DFT results

[rVV10] C22H12N2O2S [P-1], at 1 GPa: longest O bond length in the first coordination shell = 1.457 Å, relative change in volume ΔV/V_0 = -5.746 %
[r2SCAN meta-GGA] alpha-PbO2 [#60], under uniaxial strain of +1.6% in the [001] direction: longest O bond length in the first coordination shell = 2.231 Å, mean ε_trans = -0.490 %
[r2SCAN+D3(BJ)] C14H14Cl2N2OZn [P-1], at 2 GPa: longest O bond length in the first coordination shell = 1.435 Å, relative change in volume ΔV/V_0 = -11.21 %
[r2SCAN+D3(BJ)] C22H19NOSe [#1], at 1 GPa: longest O bond length in the first coordination shell = 1.225 Å
[r2SCAN meta-GGA] moganite (SiO2), (010) plane strained biaxially by -1.6%: longest O bond length in the first coordination shell = 1.621 Å, relative change in the (010) interplanar spacing = 0.091 %
[GGA-PBEsol] GdY3Cu2O8 [#38], under uniaxial strain of -2% in the [010] direction: longest O bond length in the first coordination shell = 2.243 Å, mean ε_trans = 0.441 %
[r2SCAN meta-GGA] Bi3SbO2S4 [#8], at 1.5 GPa: longest O bond length in the first coordination shell = 2.224 Å, relative change in volume ΔV/V_0 = -5.612 %
[HSE06+D3] C2H18CdN2O12S2 [#2], (001) plane strained biaxially by -0.8%: longest O bond length in the first coordination shell = 1.479 Å
[rVV10] C14H24N2NiO15P4 [#15], at 4 GPa: longest O bond length in the first coordination shell = 1.828 Å, relative change in volume ΔV/V_0 = -11.33 %
[HSE06 hybrid DFT] RbKC2O2 [Cmcm], +3% uniaxial strain along [010]: longest O bond length in the first coordination shell = 1.303 Å, mean ε_trans = -0.388 %
[HSE06 hybrid DFT] β-Mg2V2O7, (001) plane strained biaxially by -3%: longest O bond length in the first coordination shell = 1.796 Å, relative change in the (001) interplanar spacing = 4.316 %
[GGA-PBEsol] SrCu2O3 [#59], (010) plane strained biaxially by +1.6%: longest O bond length in the first coordination shell = 1.993 Å, relative change in the (010) interplanar spacing = -0.956 %